First-principles data

formula; space group; method; calculated direct band gap [eV]; density [g/cm^3]; energy relative to competing phases [meV/atom]
NaTa3O6; Immm, #71; r²SCANh; 0.88; 9.35; -19